First-principles data

A kink in the close-packed type-B ledge, whose riser is a triangular microfacet, on the (111) surface of cubic nickel [Fm-3m] (calculated on vicinal (13 15 7) with 7.1 Å wide terraces and a kink–kink distance of 8.6 Å, no reconstruction) was studied in r2SCAN+rVV10 on rescaled PBEsol geometries (remark: this method missed its lab check), where its kink formation energy equals 257 meV, its mean distance between thermal kinks (estimated at 25 °C for independent kinks) equals 2700 nm, its mean distance between thermal kinks (estimated at 200 °C for independent kinks) equals 68 nm and its mean distance between thermal kinks (estimated at 400 °C for independent kinks) equals 11 nm.
Interstitial Ni atom at the Ga-type core of the Frank partial of vacancy character in cubic gallium monoarsenide [F-43m] (1/3⟨111⟩ partial dislocation, line along ⟨110⟩, fault in the (111) plane, core configuration of lowest energy found, periodic images of the defect 16.0 Å apart along the line) was studied in HSE06 on r2SCAN geometries (remark: the same calculation in r2SCAN missed its lab check in Si; includes the potential of a charged line, which depends on the cell), where its binding energy to the dislocation (positive if they attract, Fermi level at mid-gap, charge +1 at the core and 0 in the bulk) equals 0.90 eV and its binding energy to the dislocation (positive if they attract, charge +1) equals 0.98 eV.